Computed values

r²SCAN+D3(BJ) gives HfS3 in Cmcm, no. 63 (biaxially strained by +2% in the (010) plane, cell otherwise fixed) an E_strain of 7.794 meV/atom and a mean biaxial stress (tension positive) of 3.030 GPa.